[SevenNet-0+D3(BJ) (machine-learned potential)] As2S3 (space group P21/c), sheet, 1 layer: cleavage energy Ecl = 0.41 J m-2
[PBE+D3(BJ)] Sn5S9Se (space group No. 8), freestanding sheet, 2-layer-thick film: cleavage energy Ecl = 0.35 J m-2
[PET-MAD-S 1.6+D3(BJ) (machine-learned potential)] indium monoselenide (InSe) (space group No. 160), freestanding sheet, 1-layer slab: cleavage energy Ecl = 0.30 J m-2
[PBE+D3(BJ)] TaSnS4 (space group P2/m), sheet, 1 layer: cleavage energy Ecl = 0.41 J m-2
[rVV10] 2H-tantalum(IV) sulfide, freestanding sheet, 2-layer-thick film: cleavage energy Ecl = 0.50 J m-2
[PBE+D3(BJ)] SbAsP2 (space group No. 1), freestanding sheet, 2-layer-thick film: cleavage energy Ecl = 0.71 J m-2
[PET-MAD-S 1.6+D3(BJ) (machine-learned potential)] In5GaSe6 (indium gallium selenide) (space group No. 8), freestanding sheet, 2-layer-thick film: cleavage energy Ecl = 0.30 J m-2
[PBE+D3(BJ)] InGa5Te6 (indium gallium telluride) (space group No. 8), freestanding sheet, 2-layer-thick film: cleavage energy Ecl = 0.32 J m-2